Calculated properties

Q: What does PBEsol give for CHfMoO in P3m1 (in the HfMoCN lattice)?
A: The (ρλ)_ab is 14.68 10⁻¹⁶ Ω m² and the ρ × λ parallel to the c axis is 97.06 10⁻¹⁶ Ω m².